Computed values

HSE06 ΔSCF on r2SCAN+rVV10 geometries gives a C atom (in C12H33HfN4; bonded to 3 H and N; C-N 1.47 Å) of reacted Hf(NEtMe)4 (turned into C12H33HfN4 (with H from the slab, on Hf and O)) on hydroxylated (-111) surface of monoclinic HfO2 (2.3 terminal OH/nm², 2.3 bridging OH/nm², 2.3 H2O/nm²) (coverage 0.76 per nm²) (remark: its lab check passed, but had no case like this; other products may be lower) a binding energy E_b of the carbon 1s level with respect to the vacuum level of the surface without adsorbates (calibrated to one measured line) of 290.81 eV.
PBEsol ΔSCF on r2SCAN+rVV10 geometries predicts that a C atom (in C5HCuF6O2; bonded to O and 2 C; one of 2 alike) of the adsorbed product of the step Si-H* + Cu(hfac)2 → Si-Cu(hfac)* + Hhfac on hydrogen-passivated Si(100)-2×1 surface with a single H on every dimer atom (coverage 0.85 per nm²) (remark: its lab check passed, but had no case like this; the product may have lower forms; less sure, as electrons probably drifted into a level that the hole pulls down) has a binding energy E_b of the carbon 1s level with respect to the vacuum level of the surface without adsorbates (calibrated to one measured line) of 291.67 eV.
PBEsol ΔSCF on r2SCAN+rVV10 geometries gives a C atom (bonded to 3 H and Al; C-Al 1.98 Å) of intact adsorbed AlMe3 on β-Si3N4(10-10) (4.5 NH2/nm², 4.5 NH/nm²) (coverage 0.76 per nm²) (remark: its lab check passed, but had no case like this) a binding energy E_b of the carbon 1s level with respect to the vacuum level of the surface without adsorbates (calibrated to one measured line) of 287.39 eV.
HSE06 ΔSCF on r2SCAN+rVV10 geometries gives a C atom (in C2H5Zn; bonded to 2 H, C and Zn) of reacted ZnEt2 (split into C2H5ClZn (with Cl from the slab, on Cl) and C2H5 (on Ge)) on Si0.5Ge0.5(100)-(2×1):Cl with one Cl per dimer atom (coverage 0.82 per nm²) (remark: its lab check passed, but had no case like this; one random arrangement of the alloy; other products may be lower) a binding energy E_b of the carbon 1s level with respect to the vacuum level of the surface without adsorbates (calibrated to one measured line) of 289.26 eV.
r2SCAN ΔSCF on r2SCAN+rVV10 geometries predicts that a C atom (bonded to 2 H, N and C) of intact adsorbed (3-aminopropyl)triethoxysilane on dehydrated amorphous SiO2 with strained, exposed Si sites and 1.4 free OH/nm² (coverage 0.69 per nm²) (remark: its lab check passed, but had no case like this; one small patch, and a learned potential made the glass; the surface is metastable, as it has a lower form) has a binding energy E_b of the carbon 1s level with respect to the vacuum level of the surface without adsorbates (calibrated to one measured line) of 292.37 eV.
PBEsol ΔSCF on r2SCAN+rVV10 geometries gives a C atom (in C4H10Ga; bonded to 2 H, C and Ga; C-C 1.53 Å, C-Ga 1.97 Å) of the adsorbed product of the step O-H* + GaEt3 → O-GaEt2* + C2H6 on hydroxyl-terminated bixbyite In2O3(111) with 3.4 bridging OH groups per square nanometer (coverage 0.56 per nm²) (remark: its lab check passed, but had no case like this; the product may have lower forms) a binding energy E_b of the carbon 1s level with respect to the vacuum level of the surface without adsorbates (calibrated to one measured line) of 287.87 eV.
HSE06 ΔSCF on r2SCAN+rVV10 geometries predicts that a C atom (in C5H7O2; bonded to H and 2 C) of reacted acetylacetone (enol) (split into C5H7O2 (on Ti) and H (on O)) on bare TiO2 rutile (110) surface (coverage 0.87 per nm²) (remark: other products may be lower) has a binding energy E_b of the carbon 1s level with respect to the vacuum level of the surface without adsorbates (calibrated to one measured line) of 290.11 eV.
HSE06 ΔSCF on r2SCAN+rVV10 geometries predicts that a C atom (in CH3O3S; bonded to 3 H and S) of reacted MeSO3H (split into CH3O3S (on Cu) and H (on O)) on bare Cu2O(111) (coverage 0.81 per nm²) (remark: its lab check passed, but had no case like this; another termination may be more stable; the surface is metastable, as it has a lower form; includes a rearrangement of the slab; other products may be lower; less sure, as electrons probably drifted into a level that the hole pulls down) has a binding energy E_b of the carbon 1s level with respect to the vacuum level of the surface without adsorbates (calibrated to one measured line) of 290.97 eV.